RPBE-D3//r2SCAN+rVV10 predicts that Pt(MeCp)Me3 adsorbed on fluorinated monoclinic HfO2(001), with 7.6 bridging F per nm² (undissociated, 0.95 molecules/nm²) (remark: not checked against measurements; one of several forms of this termination; the surface is metastable, as it has a lower form) has an adsorbate binding energy Eb (more negative = stronger binding) of -0.79 eV.
harmonic transition-state theory on RPBE//rev-vdW-DF2 gives N loss from adsorbed MoO2N to give MoO2* and N* on β-Mo2N(001) with Mo/N termination a log10 of the rate constant of the forward reaction in s⁻¹ at 200 °C of 3.2, a log10 of the rate constant of the forward reaction in s⁻¹ at 300 °C of 5.0, a log10 of the rate constant of the forward reaction in s⁻¹ at 400 °C of 6.2 and a log₁₀(k_−1/s⁻¹), reverse step, per site with θ = 1 for each reacting adsorbate, T = 300 °C of 1.2.
rev-vdW-DF2 gives the saddle point for N migration into the Ru(0001) surface (N areal density 1.7 nm⁻², path endpoints: lowest-energy sites on the surface and up to 2.15 Å below it) a N local-mode frequency, lower of two normal to the migration path, host frozen of 523 cm^-1 and a N vib. freq. (fixed host, higher of 2 modes ⊥ to path) of 801 cm^-1.
HSE06+rVV10 on r2SCAN+rVV10 geometries gives single Ir atom on unsupported 1H-phase MoTe2 monolayer with one substitutional O at an upper-face Te site (remark: the same calculation in r2SCAN+rVV10 missed its lab check; may not be converged) a transition-state energy for penetration relative to the free atom of -3.26 eV and an energy change from an adatom on the pristine sheet to the transition state for crossing the sheet of 0.11 eV.
PBEsol predicts that indium-doped wurtzite GaN (33.3% of cation sites) ((0001) film, biaxial strain ε = -3%, one quasi-random cation arrangement in a Ga32In16N48 cell) (remark: not checked against measurements) has an electromechanical coupling coefficient k_t² of 0.8 %.
r2SCAN+rVV10 with PBEsol's Born charges and ε∞ predicts that rutile TiO2 with 1 Mg for Ti and 1 O vacancy in 8 formula units (lowest arrangement found, (110) film clamped to the lattice of MoO2, space group P1, the ideal rutile cell's axes a ≤ b, single domain at 0 K and fixed strain) (remark: this method missed its lab check; for one orientation of the dopants; the cell is polar, so this may be a frozen ferroelectric's response; r2SCAN+rVV10 missed a lab check of how strain shifts anatase's soft mode; undoped rutile TiO2 comes out much too soft) has an out-of-plane polarization change ΔP⊥ under a field of 1 MV/cm applied in the softer sense of 3.38 μC cm⁻² and an energy stored per unit volume at a through-thickness field of 1 MV/cm of the softer polarity of 1.70 J/cm³.
rev-vdW-DF2 gives the band of the Si-O stretch of O bonded to Hf and Si (mixed with the symmetric Hf-O stretch of O bonded to Hf and Si; the higher in wavenumber of 2 such; one mode per cell) at the reacting site after the step O-H* + O-HfCl3* → (O)2HfCl2* + HCl (earlier: HfCl4 binds at O-H and loses Cl as HCl) on amorphous SiO2 surface with 4.1 OH groups per nm² (lateral cell size 1.5 nm²) (remark: not checked against measurements; one small patch, and a learned potential made the glass; the product may have lower forms) an out-of-plane IR intensity per cell of 260 km/mol.
RPBE//rev-vdW-DF2 predicts that the reaction Ir(EtCp)(cod)* → Ir(EtCp)* + cod* on Ir(111) precovered with 5.0 O per nm² (1.61 nm² cell, cod: 1,5-cyclooctadiene) (remark: the barrier may be too high, as the path starts above the reactants' lowest state; DFT didn't follow the whole path; the clean surface's value is doubtful) has a TS energy shift, covered minus clean surface, gas-referenced of 0.02 eV.
RPBE + defect scattering theory predicts that a niobium interstitial (Nb(i)) in cubic AlNb3 (Pm-3n, cubic) (with one Al atom displaced off-site) (remark: not checked against measurements; the lattice has imaginary phonons in one or more functionals; may not be converged with the cell's size; less reliable, as a host atom has left its site; may depend on the cell's size) has a residual resistivity increase per at.% of defects, dilute limit of 70.6 μΩ cm per at.%.
r2SCAN gives N on O's site next to W on Hf's site in HfZrO4 (Pc) (polar orthorhombic phase, Hf and Zr in alternate (001) planes, charge +1, on the O site with 2 Hf at 2.04 to 2.13 Å and 1 Zr at 2.17 Å) (remark: such values missed their lab check, which had only other elements; the frozen core may make Hf's shifts 10 to 20% too large) a Hf 4f XPS binding energy shift from the pristine host (initial-state approximation, one atom 3.0 Å away from the defect center) of 0.19 eV.
ωB97M-V//ωB97X-D3(BJ) predicts that the gas-phase dissociation CF3OCH3⁻ (in loosely held pieces) → CF3OCH2 + H⁻ (parent molecule: methyl trifluoromethyl ether) (remark: not checked against measurements) has a dissociation energy at 0 K of 3.97 eV.
B2GP-PLYP-D3(BJ)//ωB97X-D3(BJ) predicts that dissociative electron ionisation of an isolated RhOF molecule into RhO⁺, atomic fluorine and 2 outgoing electrons (remark: not checked against measurements) has a thermodynamic threshold energy at 0 K of 12.66 eV.